KGaSb4 (No. 62), temperature: 600, carriers: electrons, doping: 19 | AMSET, without screening, in r²SCAN with spin-orbit coupling | AMSET-predicted Seebeck coefficient α at 600 K for 10¹⁹ cm⁻³ electron doping: -257 μV/K
Mn3WO6 (No. 148) | r²SCAN+U | mean free path at which the normalized cumulative κ_ph reaches 0.5 at room temperature in r²SCAN+U BTE calculations: 15.9 nm | r2SCAN+U BTE 4ph share of heat-carrying phonon scattering at room temperature: 10.0 %
MgCrB4 (No. 55) | r²SCAN | net magnetic moment μ: 0.0 Bohr magnetons per atom
TaBr4Cl (No. 2) | HSE | calculated band gap: 3.3 eV
SrHf3N4 (No. 194) | r²SCAN | lowest optical phonon frequency at Γ: 43 cm⁻¹ | highest Γ-point phonon frequency without LO–TO splitting: 581 cm⁻¹
Ag2In2TeS3 (C2), wavelength: 940, thickness: 600, diameter: 5, bias: 1.2, gap: G0W0, bands: hse06 | a photodiode's simulation (drift-diffusion, with G0W0's gap, HSE06's carriers and r²SCAN+rVV10's spectrum) (remark: for evenly absorbed light, since the calculation absorbs none) | PD bandwidth: 12.25 GHz | J_sat: 3100.9 A/cm²
Ca2FeO4 (Cmce) | r²SCAN+U (remark: the magnetic order is undecided) | maximum local magnetic moment: 3.44 μ_B | μ_0M_s: 0.56 T | Fermi-level spin polarization magnitude: 100 % | E(lowest non-FM order) − E(FM): 2 meV per magnetic atom
CsRbSe5 (No. 19) | r²SCAN+rVV10 | ΔH_f: -0.7 eV/atom